First-principles data

crystal & symmetry & case & method & remark & result \\
\hline
geikielite (MgTiO3) & R-3 & Ag substituting for Ti, 1 in 8 & LAK & - & net spin magnetisation per cell 1 μB; highest spin magnetic moment among all atomic sites 0.350 μB \\
YCuSnS₃ & Ama2 & - & r2SCAN & - & median optical excitation energy 4.596 eV \\
monoclinic Sc$_5$S$_7$ & C2/m, #12 & Va$_{S}^{0}$ defect (site 2 of 4), 36-atom cell & r2SCAN & - & mean radial displacement of the defect's first coordination shell (positive outward) 0.048 angstrom; largest atomic shift in the host crystal 0.131 angstrom \\
inverse Heusler Mn$_2$CoSb & - & (110) face, 6.3 Å film & HSE03 & doubtful & work function 4.1 eV \\